Computed values

1. zinc-blende GaAs, Au substituting for Ga, charge 0, spin 1, about C3v symmetry, nucleus: Au with 4 As at 2.47 to 2.53 Å, part of the defect and with the most spin: DD-PBE0 on HSE06 geometries (remark: the ground state is unsure; sensitive to the k-mesh) net spin on the atom (in its Voronoi cell) 0.300 electrons
2. Si2Cl6* → SiCl2SiCl3* + Cl* on Si-terminated C54-TiSi2(111) with preadsorbed C6H6 at 1.7 nm⁻², slab area 1.82 × 10⁻¹⁴ cm² per cell: harmonic transition-state theory on RPBE//rev-vdW-DF2 (remark: may be too fast, as any rise to the separated fragments isn't counted) log10 of the reaction probability per collision from the gas (300 °C, if the layer doesn't block it) -16.2
3. initially bare W(110), then modified (added F: 1.2 per nm²), recoil ejection of WF from the surface, kick along the outward normal to the group WF as a whole with ligands that it shared with its neighbours, which has 10 W-W and 1 F-W bonds to the surface and whose W lies 1.62 Å below the highest atom, 0.85 nm² cell at 0 K, one trajectory after a recoil of 11.43 eV: r2SCAN molecular dynamics kinetic energy of the WF along the normal (at 173.58 fs) 1.03 eV, kinetic energy of the WF along the normal (at 229.16 fs) 0.61 eV
4. α-cristobalite SiO2(101) with 4.9 single silanols per nm², band of the O-H stretch of weakly hydrogen-bonded OH bonded to Si (the lower in wavenumber of 2 such; one mode per cell) at the reacting site before the step O-HfBr3* + NH3 → O-HfBr2(NH2)* + HBr (earlier: HfBr4 binds at O-H and loses Br as HBr), 1.6 nm² cell: HSE06-D3(BJ) (remark: not checked against measurements) infrared intensity (per cell, field normal to the surface) 130 km/mol
5. the reaction CH2CH* → C2H2* + H* on Al/Ru-terminated RuAl(110): harmonic transition-state theory on RPBE//rev-vdW-DF2 (remark: the saddle is mainly another motion than the bond's breaking) log10 of the forward rate constant in s⁻¹ (200 °C) 7.8, log10 of the forward rate constant in s⁻¹ (300 °C) 8.6, log10 of the forward rate constant in s⁻¹ (400 °C) 9.2, log10 of the backward rate constant in s⁻¹ (300 °C, per site at unit coverages) 2.5
6. W2C [P-31m], Bi migration by the vacancy mechanism, on W's site, paired with a vacancy of W: optB86b-vdW on r2SCAN geometries (remark: not checked against measurements; activation energies built on it missed their lab check) migration barrier (within the (001) plane) 4.27 eV, upper bound on the migration barrier (in all three dimensions) 4.89 eV, top of the highest hop in which the guest moves (above the lowest guest-vacancy pair) 4.23 eV
7. near-interface Ga_Hf in an a-HfO2/a-In3GaZn2O8 stack, 1.2 Å deep in the a-HfO2 layer measured from interface 2, bonded to 6 O: DFT (r2SCAN) (remark: one site in one model; a metastable level in HSE06; the same calculation in HSE06 missed its lab check) transition level above valence band of amorphous In3GaZn2O8 (0/-1) 0.50 eV
8. protolytic elimination of HCl from Pt(CH3O)Cl(CO)2 + CH3OH to form Pt(CH3O)2(CO)2 in the gas phase: transition-state theory with Eckart tunneling on CCSD(T)//ωB97X-D3(BJ) (remark: the same calculation in ωB97M-V missed its lab check on rates; a lower saddle may exist; its basis overbinds saddles with such heavy atoms, so the barrier is probably too low) log10 of the rate constant in cm³ molecule⁻¹ s⁻¹ (100 °C, high-pressure limit) -22.8, log10 of the rate constant in cm³ molecule⁻¹ s⁻¹ (200 °C, high-pressure limit) -21.1, log10 of the rate constant in cm³ molecule⁻¹ s⁻¹ (300 °C, high-pressure limit) -19.9, log10 of the rate constant in cm³ molecule⁻¹ s⁻¹ (400 °C, high-pressure limit) -19.1
9. transition state for the gas-phase ligand-exchange reaction IrH3F3 + SiH4 → IrH4F2 + SiH3F, quartet path, step 1 of 2: ωB97X-D3(BJ) Si-F distance (bond that the reaction forms) 1.72 Å, Si-F Mayer bond order (bond that the reaction forms) 0.74
10. Al(CH3)3 on Rh(111) + 2.5 Me-amd/nm² precoverage, 1.57 nm² cell, Me-amd: N,N'-dimethylacetamidinate: RPBE//rev-vdW-DF2 (remark: the same calculation in rev-vdW-DF2 missed its lab check on clean surfaces; an adsorbed state may be short-lived; the clean surface's cell may differ in width) change in adsorption energy from the clean surface (positive if weaker) 1.73 eV
11. a 4-atom Mo cluster on bare IrO2(110), unreacted with the surface: RPBE (remark: the same calculation in r2SCAN+rVV10 missed its lab check; may include a change of the surface itself; rests on an intact structure that is metastable against reacting with the surface; the thin slab distorts) energy of the heaped or upright form less the flat-lying form 0.40 eV
12. reaction SiH2I2* → SiHI2* + H* on Si-terminated MnP-type RhSi(011) (axes b < a < c) precovered with 8.8 Cl per nm², slab area 1.58 × 10⁻¹⁴ cm² per cell: harmonic transition-state theory on r2SCAN+rVV10//rev-vdW-DF2 (remark: the same calculation in rev-vdW-DF2 missed its lab check on clean surfaces' barriers; no saddle, and the path may rise further) log10 of the forward rate constant in s⁻¹ (200 °C) 7.2, log10 of the forward rate constant in s⁻¹ (300 °C) 8.2, log10 of the forward rate constant in s⁻¹ (400 °C) 9.0, log10 of the backward rate constant in s⁻¹ (300 °C, per site at unit coverages) -0.9
13. near-interface Al_Hf in an a-HfO2/a-Al2O3 stack, 1.6 Å deep in the a-HfO2 layer measured from interface 2, bonded to 7 O: hybrid DFT (HSE06) (remark: one site in one model; shallow levels aren't counted; includes a wider rearrangement of the stack) stable charge across the gap of amorphous HfO2 -1 e
14. hydroxylated anatase TiO2(001), with 4.7 terminal OH per nm², reaction OH* + H2S → SH* + H2O (surface group's replacement), 1.28 nm² cell: r2SCAN+rVV10 zero-point correction to the activation barrier (from the adsorbed state) -0.05 eV, zero-point correction to the transition-state energy (relative to the separated reactants) 0.02 eV, zero-point correction to the adsorption energy before reaction 0.07 eV, zero-point correction to the reaction energy (from the separated reactants to the separated products) 0.05 eV
15. splitting of CC(O)CCO* into co-products CC(C)O* and CO* on the (100) face of iridium: optB88-vdW//rev-vdW-DF2 (remark: the same calculation in rev-vdW-DF2 missed its lab check) activation barrier from the adsorbed reactant 0.40 eV
16. Nb2N [P-31m], Au migration by the vacancy mechanism, on Nb's site, paired with a vacancy of Nb: optB86b-vdW on r2SCAN geometries (remark: not checked against measurements; activation energies built on it missed their lab check) migration barrier (within the (001) plane) 3.43 eV, upper bound on the migration barrier (in all three dimensions) 3.62 eV, top of the highest hop in which the guest moves (above the lowest guest-vacancy pair) 0.82 eV
17. V_O–N complex near the a-Al2O3/a-InGaZnO4 interface, a-Al2O3 side of interface 1, d = 0.6 Å: HISS (remark: one site in one model; a metastable level in HSE06; the passivant doesn't stay bonded at the defect; includes a wider rearrangement of the stack; an unsure charge correction; its depth differs with its charge; the same calculation in HSE06 missed its lab check) transition level above valence band of amorphous InGaZnO4 (+5/+4) 2.48 eV
18. corundum (Al2O3), Hf-vacancy pair (Hf_Al–Vac_Al), charge -3, spin 1/2, about C1 symmetry, nucleus: Al with 6 O at 1.81 to 2.03 Å, 3.57 Å from the atom with the most spin: hybrid DFT (HSE06) (remark: the isotropic part lacks core polarization) principal ²⁷Al hyperfine value (smallest in size) 24.4 MHz, principal ²⁷Al hyperfine value (middle in size) 24.7 MHz, principal ²⁷Al hyperfine value (largest in size) 27.8 MHz
19. polar orthorhombic (Pca21) HfO2 with Gd on 6.25% of the cation sites and compensating vacancies on 1.56% of the O sites, ε = -3% (biaxial), (111) film, Hf30Gd2O63 SQS supercell, uniform P reversal, spacer and polar layers trading places: r2SCAN+rVV10 mean travel of the anions relative to the cations 0.575 Å, effective charge of an anion over its travel -1.96 e
20. amorphous GaZnO_x (Ga/Zn = 1/1), Ga atom (bonded to 4 O; 3.78 Å from the defect) at interstitial H (charge +1; as a hydroxyl; nearest metals Ga at 2.4 Å, Ga at 2.4 Å, Zn at 2.5 Å, Zn at 2.6 Å and Zn at 2.9 Å): HSE06 on r2SCAN geometries (remark: such values missed their lab check; a learned potential made the glass) quadrupole coupling C_Q of ⁷¹Ga 12.3 MHz
21. a Mo vacancy near the interface of amorphous SiO2 on monolayer MoS2, 3.1 Å into the monolayer MoS2 from interface 1, at a site bonded to 6 S: HSE06+D3(BJ) (remark: one site in one model; the carrier is trapped on other atoms nearby; this method missed its lab check) isotropic Mo-95 hyperfine coupling of the atom with the most spin (charge state -3) 30.6 MHz
22. a-In–Ga–Zn–O with cation ratio In:Ga:Zn = 1:3:2, O atom (bonded to 2 In and 1 Ga; 3.01 Å from the defect) at interstitial H (charge -1; as H on metal; nearest metals Zn at 1.8 Å, In at 2.0 Å, Zn at 2.0 Å, Ga at 3.1 Å and Zn at 3.6 Å): HSE06 on r2SCAN geometries (remark: such values missed their lab check; a learned potential made the glass; usually not the lowest form at this charge; includes a lasting rearrangement of the glass) quadrupole coupling C_Q of ¹⁷O 5.19 MHz
23. BP [F-43m, no. 216], fully relaxed (111)[11-2] shear deformation: RPBE (remark: past the peak, where the crystal may have given way) true shear stress (at 47.2% shear strain) 25.1 GPa
24. interstitial B atom beneath the PtSi(011) surface with Si termination, axes b < a < c, 1.3 B atoms/nm², most stable site 2.37 to 4.73 Å deep: BEEF-vdW on rescaled rev-vdW-DF2 geometries (remark: the same calculation in rev-vdW-DF2 missed its lab check on pure metals; a host atom moved far off its site) absorption energy (B taken from gaseous BH3 minus 3/2 H2, negative if exothermic) 1.24 eV
25. rutile GeO2 [P42/mnm, no. 136], Os substituting for Ge, total magnetization (μB): 0 for q = +2, 1 for q = +1: DFT (r2SCAN) (remark: such energies were too low in their lab check) vertical emission energy if radiative (electron capture at charge +2) 1.60 eV, vertical photoionization energy (hole release from charge +2) 0.90 eV
26. GaInZnO4 [R3m, no. 160], Na substituting for In, modeled as ordered, uncharged defects at 1E20/cm³: HSE06 (partly with r2SCAN force constants) + T-matrix and Boltzmann transport (remark: the same calculation in r2SCAN missed its lab check; the real, disordered material conducts heat much less well) mean phonon-defect scattering rate (0.5 THz) 0.12 ns⁻¹, mean phonon-defect scattering rate (1 THz) 2.2 ns⁻¹, mean phonon-defect scattering rate (1.5 THz) 14 ns⁻¹, mean phonon-defect scattering rate (2 THz) 35 ns⁻¹, mean phonon-defect scattering rate (3 THz) 80 ns⁻¹, mean phonon-defect scattering rate (4 THz) 110 ns⁻¹
27. RuSi [Pm-3m, no. 221], Ta diffusing by the vacancy mechanism, occupying the Ru lattice site, associated with a missing Ru atom: optB86b-vdW on r2SCAN geometries (remark: the same calculation in r2SCAN missed its lab check; an upper bound) activation energy of diffusion at a fixed vacancy concentration 3.22 eV
28. wurtzite GaN [P63mc, no. 186], B-In pair (B_Ga–In_Ga), charge +1, spin 1/2, about C1 symmetry, nucleus: In with 4 N at 2.09 to 2.16 Å, part of the defect, 3.83 Å from the atom with the most spin: DD-PBE0 on HSE06 geometries quadrupole coupling eQVzz/h of ¹¹⁵In 88.3 MHz, net spin on the atom (in its Voronoi cell) 0.000 electrons
29. R3m InGaZnO4 with 25% of the Ga atoms replaced by Pb (3.1×10²¹ cm⁻³), crystalline, Ga and Zn in distinct layers, ordered neutral dopants, lattice constants fixed at pristine r2SCAN values, SOC neglected: TASK on r2SCAN geometries (remark: not checked against measurements; its carriers are neither clearly free nor bound) calculated mean energy of the minority-spin Pb s level in the gap (above the valence band edge) 2.56 eV, calculated bottom of the minority-spin Pb s level in the gap (above the valence band edge) 1.84 eV, calculated top of the minority-spin Pb s level in the gap (above the valence band edge) 2.85 eV, filling of the minority-spin Pb s level in the gap 10 %, share on Pb of the minority-spin Pb s level in the gap 36 %
30. ZrN [Fm-3m, no. 225], under [111] uniaxial compressive stress: DFT (r2SCAN) volume change (at 0.8% compressive strain) -0.3 %, volume change (at 2% compressive strain) -0.8 %, volume change (at 4% compressive strain) -1.6 %, volume change (at 6% compressive strain) -2.5 %, volume change (at 8% compressive strain) -3.4 %, volume change (at 10% compressive strain) -4.2 %
31. monoclinic ZrO2 [P21/c], C on O's site next to Ti on Zr's site, charge +1, spin 1/2, on the O site with 3 Zr at a mean 2.09 Å, about C1 symmetry, nucleus: Ti with 1 C at 1.97 Å and 6 O at 1.98 to 2.28 Å, part of the defect, 1.97 Å from the atom with the most spin: PBEsol on HSE06 geometries (remark: transition-metal guests' couplings missed their lab check; this charge is never the stable one; much of the isotropic part may be the PAW potential's error; the orbital term is left out, and may be large) isotropic ⁴⁷Ti hyperfine coupling a 4.25 MHz
32. a-In–Ga–Zn–O with cation ratio In:Ga:Zn = 2:1:3, O atom (neighbours Zn at 1.90 Å (which has 4 O), Ga at 1.92 Å (4 O), Zn at 1.96 Å (4 O), In at 2.27 Å (6 O); 2.8 Å from the defect) at an O vacancy (charge +2; the missing O was bonded to 2 In and 1 Zn; nearest metals Zn at 2.4 Å, Zn at 2.6 Å, In at 2.7 Å, In at 3.0 Å and In at 3.1 Å), broadening width 1 eV, energies corrected to reproduce the experimental peak in ZnO: r2SCAN with half a core hole (remark: such values missed their lab check; a learned potential made the glass) onset of the O K-edge absorption (where the cross-section reaches 0.25 Mb) 532.02 eV, centroid of the O K-edge absorption (over 528 to 548 eV) 539.02 eV, peak energy of the O K-edge absorption (1st of 4 peaks) 535.1 eV, peak energy of the O K-edge absorption (2nd of 4 peaks) 537.2 eV, peak energy of the O K-edge absorption (3rd of 4 peaks) 539.3 eV, peak energy of the O K-edge absorption (4th of 4 peaks) 545.3 eV